rev-vdW-DF2 gives Ta2MoCu6Al3 [Cmmm] a near-Fermi-level density of states (DOS, window half-width ≈ 0.4 eV) of 0.411 states/eV per atom.